DFT results

At the DFT (PBEsol) level, a neutral Cu interstitial in IrCoPbO6 in P312 (27-atom cell) shows a density of states within about 0.4 eV of the Fermi level of 0.644 states/eV per atom, a spin polarisation near the Fermi level of -5.12 %, a net spin moment of the cell of 1.79 μB and a largest spin moment on one atom of 0.295 μB. According to optB88-vdW, Pd replacing Ni in L10 NiPt (substitution level 1/16) has a density of states within about 0.4 eV of the Fermi level of 1.522 states/eV per atom, a spin polarisation near the Fermi level of -27.75 %, a net spin moment of the cell of 14.34 μB and a largest spin moment on one atom of 0.664 μB.